crystal & symmetry & system & method & result \\
\hline
matlockite-type BaClF & - & - & HSE & theoretical band gap 6.84 eV \\
ZnCa$_2$O$_3$ & P$\bar{3}$m1 & - & Boltzmann equation in r²SCAN & wave-like tunneling fraction of the lattice thermal conductivity at 300 K from the Boltzmann transport equation with r2SCAN 15.89 %; anisotropy factor κ$_{lat}$(max)/κ$_{lat}$(min) at T = 300 K from the BTE with the r2SCAN meta-GGA 1.86; lattice contribution to the thermal conductivity along the least conducting axis at 300 K, calculated by solving the BTE with the r²SCAN functional 1.92 W m-1 K-1; mean fractional phonon linewidth at T = 300 K from r²SCAN Boltzmann transport calculations 5.81 %; mean κ$_{lat}$ at T = 300 K obtained by solving the phonon Boltzmann equation with r2SCAN force constants 3.02 W m-1 K-1; average lattice thermal conductivity at 300 K for a grain size of 20 nm (r2SCAN) 2.52 W m-1 K-1 \\
Ni$_3$CuO$_6$ & P$\bar{1}$ & double counting: following, bands: r2scan, kelvin: 600 & r²SCAN+DMFT at 600 K & relative change in ρ at one-tenth of the assumed scattering rate 21 %; thermoelectric power factor S²σ of the paramagnetic phase at 600 K from DMFT 5.6 μW/(cm K²); paramagnetic DMFT electronic thermal conductivity at 600 K 3.1 W m-1 K-1 \\
InSbSe & Pm & - & r²SCAN+rVV10 & theoretical ΔE (lowest direct gap − fundamental gap, free-standing 1L) 0.22 eV; monolayer ionization potential 5.70 eV; vacuum potential step across an isolated monolayer 0.51 eV; theoretical bulk-to-monolayer band-gap widening 0.70 eV; net magnetic moment per unit area of a freestanding monolayer 0 μB per nm² \\
IrRu$_2$ & Cmcm & - & r²SCAN & magnetic moment 0.00 μ_B/atom \\
AgOF & P2$_1$/c & - & r²SCAN & G-modulus 22 GPa; elastic modulus 60 GPa \\
Cr$_2$MnO$_8$ & P$\bar{1}$ & - & r²SCAN+U & volume 13.6 Å³/atom \\
NbTaO$_4$ & C2/m & (010) facet & r²SCAN & surface energy σ 1.12 J m⁻² \\